Calculated properties

Bi<sub>3</sub>SbS<sub>4</sub>Br<sub>4</sub> [Pm] | r2SCAN+D3(BJ) | calculated E<sub>g</sub>: 2.05 eV
CdH<sub>2</sub>(111) surface [Fm-3m], 8.8 Å film | r2SCAN+D3(BJ)-ATM | surface energy γ: 0.15 J m⁻²